DFT results

crystal  symmetry  functional  result
intermetallic Pd3Au2In4  C2/m, #12  r²SCAN  distance between the nearest palladium and indium atoms 2.76 Å; distance between the nearest palladium and gold atoms 2.83 Å
iron gallium oxide Fe9Ga7O24  P1, #1  r2SCAN+U  distance between the nearest gallium and oxygen atoms 1.82 Å; distance between the nearest iron and oxygen atoms 1.88 Å
intermetallic Sr4Rh3Zn  Pmm2, #25  r²SCAN  nearest-neighbour Rh–Rh distance 2.43 Å; distance between the nearest rhodium and zinc atoms 2.47 Å; distance between the nearest strontium and rhodium atoms 3.00 Å; distance between the nearest strontium and zinc atoms 3.18 Å
Sr4CuZnW2O12  P4/m  r2SCAN+U  distance between the nearest tungsten and oxygen atoms 1.91 Å; distance between the nearest copper and oxygen atoms 2.01 Å; distance between the nearest zinc and oxygen atoms 2.03 Å; distance between the nearest strontium and oxygen atoms 2.59 Å